Relaxed structures from a DFT study of Se on Si's site next to interstitial Cl in Si (Fd-3m)

They can include metastable forms, forms that only their symmetry keeps from distorting, and reference structures, such as a clean host or a free molecule. Many lattices were held, and may come from another functional. Learned potentials proposed many of the starting structures, and made any amorphous part.

A supercell with the defect (1 Cl, 1 Se and 215 Si atoms, net moment 1 μB), relaxed in r2SCAN:
217
Lattice="16.3327 0 0 0 0 16.3327 0 -16.3327 0" pbc="T T T"
Si 0.684 -15.655 0.688
Si 6.145 -15.651 0.703
Si 11.566 -15.65 0.677
Si 3.4 -12.93 0.681
Si 8.837 -12.921 0.661
Si 14.29 -12.927 0.675
Si 0.679 -10.217 0.681
Si 6.121 -10.208 0.678
Si 11.562 -10.198 0.663
Si 3.403 -7.494 0.688
Si 8.847 -7.483 0.677
Si 14.285 -7.494 0.689
Si 0.684 -4.784 0.71
Si 6.13 -4.768 0.688
Si 11.566 -4.758 0.684
Si 3.418 -2.051 0.709
Si 8.857 -2.042 0.685
Si 14.29 -2.047 0.69
Si 4.757 -14.293 2.043
Si 10.19 -14.282 2.016
Si 15.652 -14.286 2.036
Si 2.045 -11.571 2.041
Si 7.481 -11.566 2.035
Si 12.926 -11.55 2.016
Si 4.764 -8.85 2.045
Si 10.208 -8.84 2.035
Si 15.66 -8.826 2.019
Si 7.489 -6.126 2.045
Si 12.933 -6.114 2.041
Si 10.212 -3.401 2.048
Si 2.043 -0.683 2.049
Si 7.485 -0.685 2.044
Si 12.926 -0.677 2.039
Si 2.048 -6.135 2.061
Si 4.773 -3.411 2.062
Si 15.653 -3.405 2.05
Si 14.275 -10.147 3.342
Si 3.393 -15.65 3.411
Si 8.819 -15.636 3.376
Si 14.28 -15.639 3.392
Si 0.675 -12.923 3.395
Si 6.11 -12.922 3.397
Si 11.542 -12.905 3.361
Si 3.396 -10.207 3.404
Si 8.837 -10.196 3.393
Si 0.676 -7.486 3.411
Si 6.12 -7.482 3.404
Si 11.56 -7.467 3.394
Si 3.4 -4.764 3.419
Si 8.843 -4.756 3.403
Si 14.288 -4.758 3.41
Si 0.675 -2.04 3.408
Si 6.122 -2.04 3.416
Si 11.569 -2.037 3.405
Si 12.902 -14.254 4.711
Si 10.196 -11.552 4.75
Si 15.658 -11.465 4.661
Si 12.925 -8.82 4.745
Si 10.16 -0.67 4.711
Si 2.025 -14.291 4.774
Si 7.465 -14.284 4.754
Si 4.753 -11.567 4.765
Si 2.043 -8.844 4.765
Si 7.48 -8.839 4.762
Si 4.764 -6.122 4.771
Si 10.206 -6.109 4.762
Si 15.654 -6.115 4.769
Si 2.034 -3.396 4.775
Si 7.487 -3.399 4.768
Si 12.936 -3.39 4.775
Si 4.75 -0.68 4.776
Si 15.642 -0.666 4.754
Si 14.231 -12.749 5.947
Si 11.479 -15.608 6.032
Si 0.626 -15.624 6.135
Si 6.116 -15.65 6.127
Si 3.39 -12.932 6.129
Si 8.817 -12.908 6.104
Si 0.675 -10.199 6.119
Si 6.111 -10.2 6.12
Si 11.543 -10.164 6.102
Si 3.398 -7.485 6.125
Si 8.835 -7.465 6.118
Si 14.288 -7.478 6.122
Si 6.122 -4.754 6.125
Si 11.572 -4.754 6.129
Si 0.675 -4.747 6.146
Si 3.376 -2.033 6.149
Si 8.846 -2.033 6.124
Si 14.286 -2.006 6.137
Si 15.574 -14.062 7.258
Si 12.805 -0.643 7.366
Si 4.753 -14.292 7.49
Si 10.17 -14.264 7.461
Si 2.025 -11.576 7.488
Si 7.467 -11.557 7.481
Si 12.902 -11.513 7.451
Si 4.756 -8.847 7.488
Si 10.19 -8.82 7.479
Si 15.65 -8.838 7.481
Si 2.044 -6.128 7.49
Si 7.482 -6.114 7.488
Si 12.929 -6.123 7.486
Si 4.763 -3.4 7.49
Si 10.215 -3.39 7.489
Si 15.631 -3.39 7.515
Si 2.004 -0.661 7.516
Si 7.48 -0.677 7.485
Si 13.879 -15.192 8.386
Si 8.839 -15.642 8.838
Si 0.625 -12.937 8.821
Si 6.117 -12.931 8.847
Si 11.478 -12.834 8.804
Si 3.396 -10.216 8.847
Si 8.82 -10.18 8.834
Si 14.28 -10.195 8.836
Si 0.685 -7.493 8.849
Si 6.145 -7.508 8.845
Si 11.566 -7.481 8.846
Si 3.488 -4.85 8.84
Si 8.851 -4.757 8.847
Si 0.865 -2.254 8.834
Si 11.572 -2.01 8.841
Si 3.402 -15.664 8.858
Si 14.298 -4.784 8.855
Si 6.127 -2.045 8.85
Cl 15.427 -16.144 9.345
Si 2.004 -14.321 10.189
Si 7.482 -14.289 10.207
Si 12.805 -14.168 10.17
Si 4.752 -11.581 10.21
Si 15.643 -11.557 10.196
Si 10.16 -11.516 10.201
Si 2.044 -8.854 10.21
Si 7.485 -8.848 10.213
Si 12.927 -8.842 10.206
Si 4.815 -6.176 10.225
Si 10.215 -6.116 10.206
Si 15.665 -6.14 10.222
Si 7.489 -3.405 10.211
Si 12.951 -3.391 10.18
Si 4.768 -0.695 10.222
Si 10.197 -0.673 10.201
Si 2.18 -3.554 10.251
Se 0.111 -1.562 11.092
Si 11.575 -15.646 11.537
Si 14.289 -12.943 11.533
Si 6.128 -15.657 11.573
Si 3.378 -12.956 11.562
Si 8.849 -12.931 11.562
Si 0.678 -10.213 11.569
Si 6.126 -10.222 11.569
Si 11.573 -10.211 11.565
Si 3.419 -7.514 11.577
Si 8.859 -7.491 11.568
Si 14.292 -7.495 11.574
Si 0.707 -4.823 11.61
Si 6.15 -4.784 11.579
Si 11.586 -4.751 11.567
Si 3.452 -2.08 11.608
Si 8.848 -2.042 11.569
Si 0.864 -15.641 11.781
Si 14.242 -2.235 11.763
Si 4.766 -14.297 12.929
Si 10.22 -14.296 12.919
Si 15.634 -14.321 12.919
Si 2.037 -11.581 12.924
Si 7.491 -11.574 12.927
Si 12.941 -11.582 12.919
Si 4.775 -8.867 12.937
Si 10.216 -8.854 12.928
Si 15.656 -8.856 12.933
Si 7.505 -6.137 12.938
Si 12.934 -6.131 12.933
Si 10.218 -3.4 12.925
Si 7.49 -0.684 12.933
Si 12.951 -0.653 12.919
Si 2.064 -6.172 12.956
Si 4.805 -3.431 12.958
Si 15.678 -3.544 13.072
Si 2.18 -0.724 13.082
Si 8.854 -15.654 14.286
Si 14.299 -15.662 14.311
Si 0.68 -12.953 14.275
Si 6.126 -12.931 14.283
Si 11.576 -12.935 14.283
Si 3.404 -10.225 14.292
Si 8.847 -10.208 14.284
Si 14.293 -10.218 14.287
Si 0.686 -7.515 14.311
Si 6.131 -7.495 14.294
Si 11.569 -7.491 14.286
Si 3.412 -4.781 14.306
Si 8.862 -4.768 14.293
Si 6.151 -2.053 14.311
Si 11.587 -2.042 14.277
Si 3.49 -15.647 14.377
Si 14.278 -4.852 14.378
Si 0.708 -2.085 14.352
Si 7.484 -14.295 15.643
Si 10.21 -11.567 15.637
Si 15.659 -11.578 15.643
Si 12.936 -8.848 15.642
Si 10.217 -0.681 15.644
Si 2.047 -14.298 15.656
Si 12.932 -14.292 15.652
Si 4.767 -11.577 15.651
Si 2.051 -8.867 15.661
Si 7.49 -8.851 15.652
Si 15.669 -6.17 15.697
Si 4.774 -6.137 15.662
Si 10.219 -6.127 15.652
Si 2.064 -3.432 15.7
Si 7.506 -3.414 15.664
Si 12.933 -3.407 15.657
Si 4.816 -0.7 15.705
Si 15.665 -0.696 15.668

A supercell with the defect (1 Cl, 1 Se and 63 Si atoms, net moment 1 μB), relaxed in r2SCAN:
65
Lattice="10.8884 0 0 0 0 10.8885 0 -10.8885 0" pbc="T T T"
Se 0.069 -1.556 0.197
Si 6.12 -10.216 0.665
Si 3.392 -7.52 0.667
Si 8.847 -7.513 0.664
Si 0.692 -4.82 0.718
Si 6.151 -4.774 0.69
Si 3.43 -2.084 0.724
Si 8.771 -2.208 0.847
Si 0.84 -10.187 0.901
Si 4.764 -8.861 2.026
Si 10.188 -8.876 2.049
Si 7.508 -6.139 2.041
Si 7.493 -0.652 2.041
Si 2.057 -6.17 2.053
Si 10.227 -3.494 2.135
Si 4.801 -3.429 2.067
Si 2.156 -0.722 2.185
Si 8.838 -10.213 3.426
Si 0.677 -7.519 3.397
Si 6.102 -7.482 3.373
Si 3.395 -4.775 3.414
Si 8.837 -4.792 3.429
Si 6.151 -2.054 3.412
Si 3.459 -10.199 3.464
Si 0.691 -2.078 3.461
Si 7.464 -8.821 4.732
Si 10.251 -6.071 4.708
Si 2.033 -8.865 4.773
Si 4.759 -6.127 4.767
Si 2.056 -3.415 4.809
Si 7.508 -3.405 4.777
Si 4.781 -0.69 4.774
Si 10.209 -0.686 4.777
Si 8.795 -7.327 5.966
Si 0.629 -10.183 6.137
Si 6.078 -10.179 6.091
Si 3.37 -7.483 6.124
Si 6.101 -4.733 6.123
Si 0.674 -4.759 6.157
Si 3.389 -2.027 6.158
Si 8.845 -2.027 6.152
Si 10.14 -8.624 7.264
Si 7.402 -0.665 7.416
Si 4.725 -8.842 7.482
Si 2.031 -6.134 7.503
Si 7.464 -6.092 7.46
Si 4.76 -3.386 7.499
Si 10.189 -3.408 7.514
Si 2.004 -0.667 7.511
Si 8.495 -9.784 8.423
Si 0.63 -7.496 8.824
Si 6.078 -7.453 8.818
Si 3.458 -4.825 8.838
Si 0.843 -2.261 8.823
Si 3.388 -10.221 8.861
Si 8.839 -4.786 8.851
Si 6.117 -2.026 8.855
Cl 10.159 -10.645 9.29
Si 2.004 -8.873 10.197
Si 7.403 -8.777 10.193
Si 4.78 -6.136 10.216
Si 10.21 -6.135 10.214
Si 2.156 -3.545 10.249
Si 7.493 -3.401 10.177
Si 4.747 -0.696 10.225

A supercell with the defect (1 Cl, 1 Se and 63 Si atoms, net moment 1 μB), relaxed in HSE06:
65
Lattice="10.8884 0 0 0 0 10.8885 0 -10.8885 0" pbc="T T T"
Se 0.08 -1.552 0.194
Si 6.12 -10.216 0.666
Si 3.389 -7.522 0.667
Si 8.846 -7.511 0.666
Si 0.688 -4.815 0.717
Si 6.15 -4.774 0.691
Si 3.426 -2.083 0.723
Si 8.78 -2.206 0.846
Si 0.835 -10.19 0.895
Si 4.762 -8.862 2.026
Si 10.185 -8.874 2.05
Si 7.506 -6.14 2.043
Si 7.494 -0.653 2.042
Si 2.055 -6.169 2.051
Si 10.225 -3.495 2.137
Si 4.797 -3.428 2.066
Si 2.152 -0.721 2.182
Si 8.836 -10.213 3.427
Si 0.677 -7.52 3.396
Si 6.1 -7.484 3.375
Si 3.392 -4.775 3.414
Si 8.836 -4.793 3.43
Si 6.15 -2.055 3.412
Si 3.458 -10.202 3.464
Si 0.689 -2.077 3.457
Si 7.464 -8.821 4.734
Si 10.252 -6.07 4.707
Si 2.033 -8.866 4.773
Si 4.758 -6.127 4.767
Si 2.054 -3.414 4.808
Si 7.506 -3.407 4.778
Si 4.781 -0.692 4.776
Si 10.209 -0.685 4.775
Si 8.796 -7.326 5.965
Si 0.628 -10.183 6.138
Si 6.079 -10.18 6.095
Si 3.37 -7.484 6.124
Si 6.099 -4.735 6.124
Si 8.844 -2.028 6.149
Si 0.676 -4.758 6.159
Si 3.387 -2.027 6.16
Si 10.14 -8.623 7.263
Si 7.405 -0.667 7.417
Si 4.726 -8.842 7.482
Si 2.032 -6.133 7.505
Si 7.464 -6.093 7.46
Si 4.759 -3.386 7.5
Si 10.186 -3.409 7.513
Si 2.002 -0.665 7.513
Si 8.505 -9.788 8.426
Si 0.629 -7.497 8.824
Si 6.081 -7.455 8.819
Si 3.457 -4.826 8.84
Si 0.838 -2.256 8.828
Si 3.388 -10.221 8.861
Si 8.839 -4.788 8.851
Si 6.117 -2.027 8.856
Cl 10.187 -10.633 9.276
Si 2.003 -8.874 10.195
Si 7.407 -8.779 10.194
Si 4.781 -6.137 10.217
Si 10.21 -6.134 10.213
Si 2.153 -3.542 10.248
Si 7.495 -3.402 10.178
Si 4.747 -0.696 10.225

A supercell with the defect (1 Cl, 1 Se and 63 Si atoms, net moment 1 μB), relaxed in PBEsol:
65
Lattice="10.8884 0 0 0 0 10.8885 0 -10.8885 0" pbc="T T T"
Se 0.072 -1.567 0.21
Si 6.112 -10.217 0.67
Si 3.387 -7.521 0.665
Si 8.848 -7.511 0.668
Si 0.686 -4.813 0.716
Si 6.151 -4.776 0.696
Si 3.423 -2.086 0.724
Si 8.749 -2.208 0.847
Si 0.835 -10.191 0.883
Si 4.757 -8.86 2.025
Si 10.184 -8.878 2.047
Si 2.055 -6.167 2.05
Si 7.508 -6.143 2.046
Si 7.484 -0.647 2.048
Si 10.221 -3.491 2.131
Si 4.798 -3.43 2.067
Si 2.154 -0.722 2.183
Si 8.836 -10.213 3.431
Si 0.68 -7.524 3.393
Si 6.097 -7.485 3.375
Si 3.391 -4.775 3.414
Si 8.835 -4.793 3.429
Si 6.15 -2.06 3.415
Si 3.462 -10.201 3.469
Si 0.685 -2.077 3.454
Si 7.463 -8.821 4.734
Si 10.263 -6.065 4.703
Si 2.033 -8.867 4.774
Si 4.758 -6.126 4.767
Si 2.053 -3.411 4.805
Si 7.507 -3.411 4.78
Si 4.788 -0.693 4.781
Si 10.209 -0.686 4.776
Si 8.792 -7.316 5.956
Si 0.625 -10.18 6.137
Si 6.088 -10.179 6.102
Si 3.37 -7.483 6.123
Si 6.095 -4.734 6.127
Si 8.844 -2.031 6.149
Si 0.678 -4.753 6.162
Si 3.384 -2.024 6.159
Si 10.139 -8.617 7.257
Si 7.411 -0.677 7.427
Si 4.73 -8.841 7.481
Si 2.031 -6.134 7.504
Si 7.463 -6.094 7.46
Si 4.754 -3.384 7.499
Si 10.184 -3.406 7.516
Si 2.001 -0.658 7.509
Si 8.506 -9.789 8.426
Si 0.625 -7.495 8.82
Si 6.089 -7.463 8.818
Si 3.46 -4.83 8.837
Si 0.834 -2.241 8.83
Si 3.392 -10.218 8.858
Si 8.837 -4.79 8.851
Si 6.109 -2.029 8.857
Cl 10.24 -10.622 9.266
Si 2.002 -8.87 10.187
Si 7.412 -8.788 10.203
Si 4.787 -6.141 10.218
Si 10.211 -6.134 10.214
Si 2.153 -3.544 10.246
Si 7.484 -3.407 10.172
Si 4.742 -0.697 10.227

A supercell with the defect (1 Cl, 1 Se and 63 Si atoms, net moment 1 μB), relaxed in RPBE:
65
Lattice="10.8884 0 0 0 0 10.8885 0 -10.8885 0" pbc="T T T"
Se 0.074 -1.567 0.209
Si 6.115 -10.217 0.668
Si 3.39 -7.52 0.666
Si 8.846 -7.511 0.667
Si 0.688 -4.815 0.717
Si 6.15 -4.775 0.692
Si 3.426 -2.085 0.724
Si 0.841 -10.182 0.893
Si 8.752 -2.214 0.851
Si 4.761 -8.86 2.025
Si 10.184 -8.875 2.049
Si 7.506 -6.141 2.043
Si 7.487 -0.649 2.045
Si 2.056 -6.168 2.051
Si 10.222 -3.495 2.136
Si 4.799 -3.43 2.067
Si 2.156 -0.72 2.185
Si 8.837 -10.214 3.43
Si 0.679 -7.522 3.393
Si 6.1 -7.484 3.374
Si 3.393 -4.775 3.413
Si 8.832 -4.794 3.431
Si 6.15 -2.057 3.413
Si 3.462 -10.198 3.468
Si 0.688 -2.078 3.457
Si 7.464 -8.822 4.734
Si 10.259 -6.068 4.705
Si 2.033 -8.865 4.773
Si 4.758 -6.127 4.767
Si 2.055 -3.413 4.806
Si 7.506 -3.408 4.779
Si 4.785 -0.693 4.777
Si 10.209 -0.687 4.776
Si 8.794 -7.321 5.961
Si 0.629 -10.181 6.136
Si 6.082 -10.178 6.097
Si 3.37 -7.483 6.123
Si 6.098 -4.735 6.125
Si 8.844 -2.029 6.15
Si 0.677 -4.755 6.16
Si 3.388 -2.026 6.157
Si 10.143 -8.62 7.26
Si 7.405 -0.674 7.421
Si 4.728 -8.841 7.482
Si 2.032 -6.133 7.504
Si 7.464 -6.094 7.461
Si 4.758 -3.385 7.498
Si 10.185 -3.408 7.514
Si 2.006 -0.661 7.507
Si 8.491 -9.78 8.419
Si 0.629 -7.494 8.822
Si 6.084 -7.457 8.818
Si 3.46 -4.828 8.836
Si 0.845 -2.252 8.819
Si 3.392 -10.219 8.859
Si 8.839 -4.789 8.851
Si 6.113 -2.028 8.856
Cl 10.199 -10.636 9.278
Si 2.005 -8.869 10.19
Si 7.405 -8.782 10.201
Si 4.783 -6.139 10.218
Si 10.21 -6.135 10.215
Si 2.156 -3.545 10.248
Si 7.486 -3.406 10.173
Si 4.744 -0.697 10.226
